Simulation summary

Calculations on Pb6S2SeTe3 (C2/m, monoclinic) (ε_biax = -0.75% in the (001) plane) with SevenNet-0 (machine-learned potential) yield an energy relative to the unstrained cell of 0.520 meV/atom and a mean in-plane stress, positive in tension of -0.346 GPa.
Calculations on ZrRhAl5 (P4/mmm, tetragonal) with SevenNet-l3i5 (machine-learned potential) yield an energy of formation of -0.64 eV/atom.
Calculations on WMn2Zn (P4/mmm) with hybrid DFT (HSE06) (remark: doubtful) yield a volume of 15.4 Å³/atom.
Calculations on CaZrSiGeO7 (P1, triclinic) (ε_biax = -1.6% in the (001) plane) with hybrid DFT (HSE06) yield a lattice constant a of 4.711 Å, a lattice constant b of 5.505 Å, a lattice constant c of 5.653 Å, a density of 4.077 g/cm³, a mean distance to the nearest neighbour of 1.760 Å and a shortest distance from Ca to its first shell of neighbours of 2.275 Å.
Calculations on hexagonal WN (P-6m2, hexagonal) (under +6.75% shear between [0001] and [1-100]) with OFR2 yield a density of states within about 0.2 eV of the Fermi level of 0.541 states/eV per atom, a mean Fermi velocity of 6.408 10⁵ m/s, an energy relative to the unstrained cell of 16.13 meV/atom and a shear stress of 7.218 GPa.
Calculations on Fe7Pd9 (I4/mmm, tetragonal) ((110) biaxial strain, ε∥ = +1%, ε⊥ = 0) with DFT (PBEsol) (remark: not the ground state) yield a net moment of 0.24 μB/atom.
With SevenNet-l3i5 (machine-learned potential), we obtain for Zr4C2NO (P-1, triclinic) a volume of 12.7 Å³/atom.
With HSE06+D3(BJ), we obtain for B3N2P (Fmm2, orthorhombic) (P = 3 GPa) a calculated band gap of 0.84 eV.
Calculations on Pd3Au3In2 (Pmmm, orthorhombic) (ε = -1.5% along [001], all other strain components zero) with DFT (PBEsol) yield an energy relative to the unstrained cell of 2.315 meV/atom and a uniaxial stress, positive in tension of -3.025 GPa.
Calculations on ZrRhGa (P63/mmc) with SevenNet-l3i5 (machine-learned potential) yield a bulk modulus of 144 GPa.
With DFT (PBEsol), we obtain for SrMn3O4 (Cmmm, orthorhombic) an energy of formation of -1.66 eV/atom.
With ωB97X, we obtain for EuCuSF (P4/nmm, tetragonal) (+2% axial strain in the [001] direction) a largest spin moment on one atom of 6.731 μB.
With HSEsol, we obtain for Ru6Ag6CuNi3 (Fmm2, orthorhombic) (under +6.75% shear between [001] and [100]) a calculated band gap of 0.00 eV.
With DFT (r2SCAN), we obtain for Ti2Co5NiAl4 (I4/mmm, tetragonal) a bulk modulus of 192 GPa.
Calculations on PdNi2Si4 (R-3m, rhombohedral) with RPA@r2SCAN yield an energy of formation of -0.32 eV/atom.
With r2SCAN+rVV10, we obtain for Pb3SnSe3Te (Amm2) (remark: doubtful: it includes the strain energy of another functional's geometry) an energy of formation of -0.56 eV/atom.